{"formula": "Cr1 Na1 O4 Ti1", "sg": "#11", "xc": "r2SCAN+U", "E_f [eV atom⁻¹]": -2.7}
{"formula": "Mn1 Os2 V1", "sg": "#225", "xc": "r²SCAN", "E_f [eV atom⁻¹]": -0.2}